Calculated properties

Q: What does r²SCAN ΔSCF on r²SCAN+rVV10 geometries give for a surface Si atom (bonded to F and 3 Si, and to N of the adsorbate; 1.2 Å below the adsorbate-free surface's top heavy atom) beside intact adsorbed HfCp(NMe2)3 on F–Si(100)(2×1) with one Si–F bond per dimer atom (coverage 0.85 per nm²) (remark: its lab check passed, but had no case like this; partly dissociated, with a bond stretched by over 18%; at best metastable, as a reacted form is lower)?
A: The BE(Si 2p3/2) relative to E_vac of the surface prior to adsorption (single-line experimental calibration) is 106.74 eV, the E_B(Si 2p3/2) − E_B(substrate Si 2p3/2) is 1.20 eV, the initial-state contribution to the substrate-referenced silicon 2p3/2 binding-energy shift is 0.91 eV and the core-hole screening contribution to the Si 2p3/2 BE shift relative to the substrate signal is 0.29 eV.

Task: estimate the r²SCAN on r²SCAN+rVV10 geometries result for a C atom (bonded to 3 H and N; one of 8 alike) of intact adsorbed Sn(NMe2)4 on clean (010)-oriented NiSi surface (Pnma convention, b shorter than a and c) (coverage 0.44 per nm²) (remark: the thin slab distorts; the surface is metastable, as it has a lower form; at best metastable, as a reacted form is lower).
Answer: ground-state Bader charge of C 0.36 e and max–min spread in initial-state C 1s chemical shifts among like atoms 0.34 eV